PBEsol ΔSCF on r2SCAN+rVV10 geometries gives a surface Ge atom (bonded to 3 Ge, and to Cl of the adsorbate; 0.5 Å below the adsorbate-free surface's top heavy atom) beside reacted Si2Cl6 (split into Cl5Si2 (on Ge) and Cl (on Ge)) on pristine p(2×2)-reconstructed Ge(100) with buckled dimers (coverage 0.78 × 10¹⁴ cm⁻²) (remark: its lab check passed, but had no case like this; a 3p hole stands in for the 3d one; other products may be lower) a Ge 3d5/2 binding energy (referenced to the vacuum level of the adsorbate-free surface, calibrated to one measured line) of 34.28 eV and a Ge 3d5/2 core-level shift with respect to the substrate line of 0.46 eV.